## elementary step Ta(CH₃)₃Cl₂* → Ta(CH₂)(CH₃)₂Cl₂* + H* on TaSi₂(101̄2) (Si termination) with N(CH₃)₂ pre-adsorbed at 3.9 per nm², in-plane cell area 1.53 nm²
harmonic transition-state theory on RPBE//rev-vdW-DF2 results
remark: the surface itself rearranges; the layer rearranges into a higher form than its reference, and a lower one may exist; getting through the layer probably has a higher barrier; may be too fast, as any rise to the separated fragments isn't counted; the reactant is unbound in this method, so this means little
log10 of the forward rate constant in s⁻¹ (200 °C): -35.9
log10 of the forward rate constant in s⁻¹ (300 °C): -28.3
log10 of the forward rate constant in s⁻¹ (400 °C): -22.9

## bare Cu(100) slab, surface Cu atom (bonded to 8 Cu, and to N of the adsorbate; 0.3 Å above the adsorbate-free surface's top heavy atom) beside intact adsorbed HfCp(NMe2)3, at a coverage of 0.99/nm²
PBEsol ΔSCF on r²SCAN+rVV10 geometries results
remark: its lab check passed, but had no case like this
core-level Cu 2p3/2 binding energy (from the Fermi level, calibrated to one measured line): 932.57 eV
core-level Cu 2p3/2 binding-energy shift (relative to the substrate's own line): -0.24 eV

## Ni₂Al₃ (space group P3̄m1), free-standing [21̄1̄0] nanowire (d = 0.66 nm), wire stoichiometry Al₆Ni₄, 10-atom 1D unit cell, axial current, 300 K, resolved by projection on spheres around the atoms
r2SCAN results
share of the ballistic conductance (on the undercoordinated atoms): 98.0 %

## GeS₂ in non-crystalline form, one Ne atom, at one cell's bottleneck, in a ring of 9 Ge and 8 S atoms, centred 2.4 Å from the nearest atom of the undisturbed glass, closest contact Ne to S 2.84 Å
transition-state theory on r²SCAN+rVV10 results
remark: not checked against measurements; a learned potential made the glass; the top is approximate, as no saddle converged; uncertain by an order of magnitude or more; a real film may be far more permeable
log10 of the permeability in mol/(m s Pa) (that cell's, dilute gas, 25 °C): -18.0
log10 of the permeability in mol/(m s Pa) (that cell's, dilute gas, 200 °C): -16.4
log10 of the permeability in mol/(m s Pa) (that cell's, dilute gas, 400 °C): -15.5

## an O vacancy with added N near the interface of Al2O3 on 4H-SiC(0001), 0.8 Å into the amorphous Al2O3 from interface 1, the Si face, (0001), of 4H-SiC against Al2O3
HISS results
remark: one site in one model; a lower structure may be missing; not checked against measurements
binding energy (positive if bound) relative to a free N atom (Fermi level at the VBM of 4H-SiC): 2.72 eV

## reaction Ru(CH2CHCH2)2(cod)* → Ru(CH2CHCH2)(CH2CCH2)(cod)* + H* on Ru(0001) precovered with 1.9 CH2CHCH2 per nm², 1.59 nm² cell, cod: 1,5-cyclooctadiene
r²SCAN+rVV10//rev-vdW-DF2 results
remark: the same calculation in rev-vdW-DF2 missed its lab check on clean surfaces' barriers
activation barrier from the adsorbed reactant: 0.73 eV

## low-cristobalite SiO₂(101) carrying 4.9 single silanol (≡Si–OH) sites per nm², etch step (*O)SiF2(CH3) + H2O(g) → *OH + SiF2(CH3)(OH)(g) (H2O breaking the last Si-O back bond), simulation cell of 1.63 nm²
r²SCAN+rVV10 results
highest occupied level of the slab (before the step, relative to vacuum): -8.14 eV
lowest unoccupied level of the slab (before the step, relative to vacuum): -1.44 eV
change in the cell's outward dipole (at the transition state, from the surface before the step): -0.39 e Å

## Nb4N3 (space group I4/mmm), dissolved Cr, rich limits set by the pure elements or spontaneous vacancies, ignoring other compounds
RPBE on r²SCAN geometries results
remark: not checked against measurements
equilibrium activation energy of diffusion as an interstitial, from its most stable site (Nb-rich): 5.99 eV
equilibrium activation energy of diffusion as an interstitial, from its most stable site (N-rich): 7.36 eV

## fourth transition state in the aqueous cleavage of the Ge-O bond of Ge(OH)F2-OSiH3 (a cluster model of SiGe's oxide) by HCl, 3 further explicit waters, etchant at 1 mol/L, its parts already together, associative path; at this point: Ge-O breaks
B3LYP-D4/C-PCM results
Ge-O distance (bond to the leaving group): 2.620 Å
magnitude of the imaginary frequency: 57 cm-1

## TaN (space group P-62m), Sn on Ta's site, the lowest of the inequivalent sites
r2SCAN results
remark: not checked against measurements; may not be converged with the cell's size
solution energy (against bulk Sn and bulk Ta): 4.21 eV

## GaP (space group F4̄3m), Ni_i at the Ga core of the Lomer edge dislocation, Burgers vector 1/2⟨110⟩, line along ⟨110⟩, glide plane (001), core structure: 5/7 ring, one defect per 15.4 Å of line
HSE06 on r²SCAN geometries results
remark: not checked against measurements; the crystal between the cell's cores is strongly sheared
most stable charge state (at the core, Fermi level at mid-gap): 1 e
most stable charge state (in the bulk, Fermi level at mid-gap): 0.00 e
transition level above the bulk valence band (+1/0, in the bulk): 0.70 eV

## near-interface N_O in an a-Al₂O₃/a-In₃GaZn₂O₈ stack, z = 0.1 Å into a-In₃GaZn₂O₈ (z = 0 at interface 1), bonding neighbors: 1 Al, 1 Ga, 1 In
HSE06 results
remark: one site in one model; the glass itself may hold the carrier; includes a wider rearrangement of the stack; an unsure charge correction; its depth differs with its charge; this method missed its lab check; includes rebonding
mass-weighted displacement ΔQ between the charge states (+3/-1): 34.6 amu^½ Å

## SiO2 on the polar faces of 4H-SiC, Si atom (bonded to 3 O at 1.64 to 1.66 Å and 1 Si at 2.59 Å; 1.9 Å from the defect's centre; 2.1 Å into the amorphous SiO2 from the interface at the Si face (0001) of 4H-SiC) at an O vacancy with added F (charge -1; 0.8 Å into the amorphous SiO2 from the interface at the Si face (0001) of 4H-SiC) in a stack
HSE06 ΔSCF results
remark: atoms' shifts narrowly missed their lab check; one small model of the interface; the passivant doesn't stay bonded at the defect; the frozen core made Si's shifts 12% too large in test molecules
core-level Si 2p binding-energy shift (relative to the same atom without the defect): -1.32 eV

## Ni_3 cluster on the clean InP(110) surface, lowest energy found, reactions with the surface allowed
PBEsol results
remark: the same calculation in r2SCAN+rVV10 missed its lab check; an atom lies within the surface; it reacts with the surface, and a lower structure may well be missing
binding energy per atom against isolated adatoms (positive if bound): 0.51 eV

## non-crystalline In–Ga–Zn oxide with [In]:[Ga]:[Zn] = 3:1:1, O atom (bonded to 3 In, 1 Ga and 1 Zn; to 1 In, 1 Ga and 1 Zn without the defect; 3.82 Å from the defect) at an O vacancy (charge +2; the missing O was bonded to 1 In, 1 Ga and 1 Zn; nearest metals In at 2.1 Å, Ga at 2.1 Å, Zn at 2.4 Å, In at 3.2 Å and Ga at 3.3 Å)
HSE06 on r²SCAN geometries results
remark: such values missed their lab check; a learned potential made the glass; the sign means little, as η is near 1
quadrupole coupling C_Q of ¹⁷O: -2.73 MHz

## wurtzite AlN (space group P63mc), Zr on Al's site next to a vacancy of Al, charge 0, spin 1, about Cs symmetry, nucleus: Al with 4 N at 1.87 to 1.89 Å, 1.89 Å from the atom with the most spin, mean of 2 alike
PBEsol on HSE06 geometries results
remark: the isotropic part lacks core polarization
isotropic ²⁷Al hyperfine coupling a: -10.9 MHz
axial ²⁷Al hyperfine coupling b (A∥ = a + 2b): 0.54 MHz

## ZrC (space group Fm3̄m), (210) cleavage, separated between two adjacent mixed Zr–C layers, originally 1.05 Å apart
r2SCAN results
remark: not checked against measurements
relaxed work of separation (both faces together, in the 1×1 cell): 5.10 J/m²
rigid work of separation (both faces together, unrelaxed): 6.10 J/m²
peak traction (in rigid separation): 37.2 GPa
opening at the peak traction: 0.6 Å
rigid work of separation per broken bond: 1.58 eV

## Ga on Si's site near the interface of amorphous SiO2 on amorphous InGaZnO4 (model 2), 0.6 Å into the amorphous SiO2 from interface 1, at a site bonded to 4 O
HSE06 results
remark: one site in one model; this method missed its lab check
transition level above valence band of amorphous InGaZnO4 (0/-1): 0.91 eV
transition level below conduction band of amorphous InGaZnO4 (0/-1): 1.72 eV
transition level above valence band of amorphous SiO2 (0/-1): 2.34 eV
transition level below conduction band of amorphous SiO2 (0/-1): 5.13 eV

## single Cu adatom on O-covered Rh(111) (θ_O = 0.25 ML)
transition-state theory on r²SCAN+rVV10 results
remark: not checked against measurements; the program warned about an electronic state; the slab's magnetism may be an artefact; the added element's arrangement is assumed; the prefactor is assumed, and may be tenfold off
rate per path of hopping in the easiest direction (25 °C): 34000 s⁻¹
rate per path of hopping in the easiest direction (100 °C): 1.9e+06 s⁻¹
rate per path of hopping in the easiest direction (250 °C): 2.1e+08 s⁻¹
rate per path of hopping in the easiest direction (400 °C): 3.1e+09 s⁻¹

## TiO₂ (anatase, 16 f.u.) with Ti partially replaced by 2 Ga and 1 W, minimum-energy configuration among those examined, at zero applied stress
LDA results
remark: the same calculation in r2SCAN+rVV10 missed its lab check; these methods wrongly put other TiO2 phases below rutile
energy relative to the rutile phase: 9.9 meV per formula unit

## CF4 adsorbed on hydroxylated monoclinic HfO2(001), with 7.6 bridging OH per nm², coverage 0.95 per nm², intact
HSE06-D3//r²SCAN+rVV10 results
remark: not checked against measurements
adsorption energy (negative if bound): -0.22 eV

## low-density non-crystalline InGaZnO₄ (mass density 5.53 g/cm³), nearest metal to an H on metal at an O vacancy holding one H (charge -1; with two electrons trapped on metals)
r²SCAN ΔSCF results
remark: not checked against measurements; a learned potential made the glass; without the cell's charged background, about 0.2 eV higher per unit of positive charge; most sites may ionize in a larger cell; some sites include a lasting rearrangement of the glass; most sites are probably less stable than at charge +1
core-level Zn 2p binding-energy shift (relative to its element's mean in the defect-free film, mean over 8 sites where that is Zn): 0.17 eV
core-level Zn 2p binding-energy shift (relative to its element's mean in the defect-free film, lowest of 8 sites where that is Zn): -0.28 eV
core-level Zn 2p binding-energy shift (relative to its element's mean in the defect-free film, highest of 8 sites where that is Zn): 0.45 eV

## single W adatom on Ta(110) covered by one pseudomorphic Mo layer
r²SCAN+rVV10 results
remark: the added element's arrangement is assumed
energy change on exchange with a surface atom: -0.528 eV

## diamond cubic Si, Sb(Si)-Au(Si), q = -1, S = 1/2, approximate Cs symmetry
DD-PBE0 on HSE06 geometries results
net spin on all the Au atoms: 0.18 electrons
net spin on all the Sb atoms: 0.01 electrons
net spin on all the Si atoms: 0.81 electrons

## attack by two HF(aq) on the SiN_x model cluster Si(NHSiH₃)₃-NH₂ with rupture of the Si–N bond, explicit solvation by 3 extra waters, 1 molar etchant in preassociated form, associative channel
PBE0-D3(BJ)/SMD//B3LYP-D4 results
remark: this method missed its lab check
Gibbs energy of the intermediate relative to the separated reactants (adduct, 25 °C): -37.2 kJ/mol

## non-crystalline In–Ga–Zn oxide with [In]:[Ga]:[Zn] = 2:3:1, Ga atom (bonded to 4 O; 2.40 Å from the defect) at an O vacancy (charge +2; the missing O was bonded to 1 In and 2 Ga; nearest metals Ga at 2.3 Å, Ga at 2.4 Å, In at 2.6 Å, Zn at 2.8 Å and Ga at 3.1 Å)
r2SCAN results
remark: such values missed their lab check; a learned potential made the glass; includes a lasting rearrangement of the glass
quadrupole coupling C_Q of ⁷¹Ga: 16.8 MHz
field-gradient asymmetry η: 0.44

## Fe (space group Im3̄m), Cl at a vacancy trap site, spin-polarized, FM order
PBEsol on rescaled RPBE geometries results
remark: not checked against measurements; the small cell strains the interstitial, raising its energy
log10 of the vacancies per host atom needed to trap half of the Cl (100 °C): -66.0
log10 of the vacancies per host atom needed to trap half of the Cl (400 °C): -37.3
log10 of the vacancies per host atom needed to trap half of the Cl (800 °C): -24.0

## amorphous Ta2O5 with 4.7 OH per nm², surface O atom (bonded to H and Ta, and to Al of the adsorbate; 2.3 Å below the adsorbate-free surface's top heavy atom) beside the adsorbed product of the step O-H* + O-AlEt2* → (O)2AlEt* + C2H6 (earlier: AlEt3 monomer binds at O-H and loses Et as C2H6), coverage 0.79 per nm²
r²SCAN ΔSCF on r²SCAN+rVV10 geometries results
remark: its lab check passed, but had no case like this; one small patch, and a learned potential made the glass; the surface is metastable, as it has a lower form; the product may have lower forms
core-level O 1s binding energy (from the vacuum level of the adsorbate-free surface, calibrated to one measured line): 537.09 eV
core-level O 1s binding-energy shift (relative to the substrate's own line): 1.86 eV
initial-state part of the O 1s shift (relative to the substrate's own line): 0.46 eV
final-state (screening) part of the O 1s shift (relative to the substrate's own line): 1.40 eV

## HfO₂/SiO₂ on strained Si₀.₇₅Ge₀.₂₅(001) lattice-matched in plane to Si, Ge atom (bonded to 3 Si at 2.38 to 2.44 Å; 2.1 Å from the defect's centre; 3.1 Å into the Si0.75Ge0.25 from the Si0.75Ge0.25/SiO2 interface at the channel's upper face) at a Si vacancy (charge -2; 1.7 Å into the Si0.75Ge0.25 from the Si0.75Ge0.25/SiO2 interface at the channel's upper face) in a stack
HSE06 ΔSCF results
remark: atoms' shifts narrowly missed their lab check; one small model of the interface; the alloy is an ordered stand-in; atoms move off their sites
core-level Ge 2p binding-energy shift (relative to the mean line inside the Si0.75Ge0.25 without the defect): -1.42 eV

## HBr adsorbed on TiN(111) terminated by a complete F layer on the sites of the next N layer, molecular adsorption, coverage 1.08 nm⁻²
rev-vdW-DF2 results
remark: not checked against measurements; an idealized termination
adsorption energy (negative if bound): -0.13 eV

## ZrN(100) + 7.2 F/nm² (adsorbed on the bare surface), removal of one surface atom as NF3(g), surface area of 0.84 nm² per cell
r²SCAN+rVV10 results
remark: not checked against measurements; an upper bound
removal energy (at the easiest site found, with any ligands taken from the surface): 16.22 eV

## gaseous Co(EtCp)(HCOO)
PW6B95-D3(BJ)//ωB97X-D3(BJ) results
remark: a ground state's spin is unsure
energy of the doublet relative to the quartet: 25.8 kJ/mol